Computed values

crystal; symmetry; system; functional; remark; surface energy [J/m²]
(31-1)-oriented Li2SrI4 surface; C2/m, no. 12; -; r2SCAN+rVV10; -; 0.21
(21-31)-oriented Y3Rh2In3 surface; P-62m, no. 189; -; r²SCAN; -; 1.18
(001)-oriented CrHf15O32 surface; Cm, no. 8; -; r²SCAN; -; 1.22
(015)-oriented SrCdO2 surface; Pnma, no. 62; -; r²SCAN; -; 1.09
(30-2)-oriented Sc2Ti3Si4 surface; P2_1/c, no. 14; -; r²SCAN; -; 1.96
ScTaRu2; Fm-3m; (211) surface; r²SCAN; -; 2.79
AgCuHgGeS4; I-4; (110) surface; r2SCAN+rVV10; -; 0.63
(210)-oriented CsCl-type LaZn surface; -; -; r2SCAN+rVV10; -; 1.17
(010)-oriented SrAs2S4 surface; P1, no. 1; -; r²SCAN; -; 0.26
(130)-oriented AgZnInTe3 surface; C222_1, no. 20; -; r²SCAN; -; 0.29
(010)-oriented ZrCuSi surface; Pnma, no. 62; -; r²SCAN; -; 2.12
Y3IrO; Cmcm; (001) surface; r²SCAN; -; 1.02
(100)-oriented CaSnN2 surface; Pna2_1, no. 33; -; r2SCAN+rVV10; -; 1.38
(22-1)-oriented VTe2I2 surface; C2/m, no. 12; -; r2SCAN+D4; -; 0.18
(100)-oriented Sr2CrO4 surface; I4/mmm, no. 139; -; r2SCAN+U; -; 0.67
(331)-oriented Heusler Co2HfAl surface; -; -; r²SCAN; -; 2.62
Rh4GeSb3; Pm; (10-1) surface; r²SCAN; -; 1.16
(010)-oriented BaMn2O4 surface; P2_1/m, no. 11; -; r2SCAN+rVV10; -; 0.55
(100)-oriented LaCu5Sn surface; Pnma, no. 62; -; r²SCAN; -; 1.25
(201)-oriented Ca3Pt2Cu surface; Pnma, no. 62; -; r²SCAN; -; 0.88
(102)-oriented B2CS surface; I-42d, no. 122; -; r2SCAN+rVV10; -; 2.07
CaZn15Be16Te32; I-4m2; (100) surface; r²SCAN; perhaps lowered by a distortion; 0.46
LaSb3O9; P21/m; (20-3) surface; r²SCAN; -; 1.22
YZr2N3; P-3m1; (01-11) surface; r2SCAN+rVV10; -; 2.23